Calculated properties

Y2Sc4O9 (Cm), neutral Sc-on-Y antisite (site 2 of 2), 30-atom cell, from the pure elements by SevenNet-0 (machine-learned potential) => ΔEf 0.03 eV
Ca3Ga2P4 (C2/c) by SCAN+rVV10 => harmonic mean of the directional hole effective masses 0.315 m₀
TaNi7As2 (tantalum nickel arsenide) (I4/mmm, no. 139) by MACE-MPA-0 (machine-learned potential) => Hill-averaged shear modulus GH 57.51 GPa, polycrystalline Young's modulus (Hill) 155.8 GPa, elastic stiffness constant C11 242.7 GPa, elastic stiffness constant C12 151.1 GPa, elastic stiffness constant C13 152.6 GPa, elastic stiffness constant C33 211.1 GPa
MgCd2SeTe2 (P3m1, no. 156), V_Te (q = 0) (site 1 of 4), 36-atom cell, from the pure elements by MACE-MPA-0 (machine-learned potential) => ΔEf 3.17 eV
Pt4NiGa intermetallic (Cmmm, no. 65) by LDA (VWN) => average DOS within approximately ±0.2 eV of the Fermi level 1.022 states/eV per atom, degree of spin polarisation around EF -3.74 %, maximum atom-resolved spin moment 0.099 μB
MgIn8Bi6 (R-3), neutral In vacancy (11-fold site), 30-atom cell by DFT (r2SCAN) => average DOS within approximately ±0.4 eV of the Fermi level 0.355 states/eV per atom
ordered Mg0.5Zn0.5La (P4/mmm, no. 123), (110) facet, 8.0 Å film by r2SCAN+SOC (remark: doubtful) => average DOS within approximately ±0.2 eV of the Fermi level 0.960 states/eV per atom
Sr2YRh4Sb3 (strontium yttrium rhodium antimonide) (P-4m2, no. 115), Sb_i (q = 0), 30-atom cell by DFT (r2SCAN) => average DOS within approximately ±0.4 eV of the Fermi level 0.569 states/eV per atom
Cs2SrSn2S4 (cesium strontium tin sulfide) (C2/m, no. 12) by DFT-PBEsol => formation energy per atom -1.15 eV atom⁻¹
BaTiO3 (barium titanium oxide) (C2221, no. 20), H_O (site 5 of 5), 1 in 18 by r2SCAN+D3(BJ)-ATM => cell spin magnetic moment 0.920 μB, maximum atom-resolved spin moment 0.299 μB
ordered Mg0.4Cd0.6Te (C2, no. 5), (100) facet, 20.4 Å film by hybrid DFT (HSE06) => CBM depth below vacuum 4.05 eV
BaYPt2P2 (P-3m1), (11-20) surface, 6.2 Å film by DFT (r2SCAN) => average DOS within approximately ±0.2 eV of the Fermi level 0.767 states/eV per atom
sulvanite-type Cu3VTe4 (P-43m, no. 215), W_V, 1 in 4 by DFT (r2SCAN) => substitution energy 2.00 eV
Ga2S2Te (I41md, no. 109), Co_Ga, 1 in 16 by hybrid DFT (HSE06) => substitution energy 1.08 eV
ordered Mg0.2Cd0.8O (I-4, no. 82) by SevenNet-l3i5 (machine-learned potential) => formation energy per atom -1.32 eV atom⁻¹
Fe3Pt4Ni2 (C2/m), (100) surface, 7.8 Å film by DFT-PBEsol => work function φ 4.77 eV
D022 NbPd3 (I4/mmm, no. 139), Si_Pd (site 1 of 2), 16.7% Si by DFT (LDA) => average DOS within approximately ±0.4 eV of the Fermi level 0.625 states/eV per atom
Sc3Ta2NbC6 (scandium tantalum niobium carbide) (C2/m, no. 12), (010) facet, 4.8 Å film by DFT-PBEsol => surface energy per unit area 3.62 J/m²
SrRuGe3 (strontium ruthenium germanide) (P63/mmc, no. 194), (10-10) facet, 10.6 Å film by MACE-MPA-0 (machine-learned potential) => surface energy per unit area 0.72 J/m²
La2FeZnC (lanthanum iron zinc carbide) (P4/mmm, no. 123), Ga_Zn, 16.7% Ga by HSEsol => average DOS within approximately ±0.4 eV of the Fermi level 0.547 states/eV per atom, degree of spin polarisation around EF 9.40 %, cell spin magnetic moment 12.65 μB, maximum atom-resolved spin moment 2.709 μB
Sr2GaSbP (P21/m, no. 11), (010) facet, 8.8 Å film by r2SCAN-L => CBM depth below vacuum 3.05 eV
Nb2MoSe2Te4 (P3m1), P substituting for Se (site 1 of 2), 1 in 8 by MS-B86bl (remark: doubtful: it includes the strain energy of another functional's geometry) => substitution energy 1.11 eV
ordered Hg0.75Zn0.25Se0.5Te0.5 (R3m, no. 160), (11-20) facet, 11.0 Å film by hybrid DFT (HSE06) => computed Eg^dir 1.202 eV
Cs2K2TeSe (Imma) by PET-OMat-S (machine-learned potential) => V/N 45.3 Å3/atom
ordered Hf0.5Zr0.5Al2 (F-43m, no. 216), W_Zr, 1 in 4 by hybrid DFT (HSE06) => average DOS within approximately ±0.4 eV of the Fermi level 0.325 states/eV per atom
RuPt2O6 (P-31m) by DFT (LDA) (remark: doubtful: it includes the strain energy of another functional's geometry) => formation energy per atom -0.83 eV atom⁻¹
KNa2P (potassium sodium phosphide) (Pmmn, no. 59), (100) facet, 19.6 Å film by r2SCAN+rVV10 => surface energy per unit area 0.57 J/m²
KAuCdSe2 (P-1) by mBEEF => computed maximum gap around the Fermi energy 2.307 eV, computed occupied-unoccupied gap 2.307 eV
CuBO2 (I-42d), (110) surface, 9.1 Å film by HISS => IP 6.61 eV
Sn3ZnO4 (Amm2) by r2SCAN+D3(BJ) => formation energy per atom -1.34 eV atom⁻¹
Rb2PdO2 (rubidium palladium oxide) (Cmc21, no. 36), (010) facet, 16.8 Å film by r2SCAN+D3(BJ) => IP 1.80 eV
SrH4N2 (I41/amd, no. 141), (001) facet, 10.9 Å film by DFT-PBEsol => computed bandgap energy 2.03 eV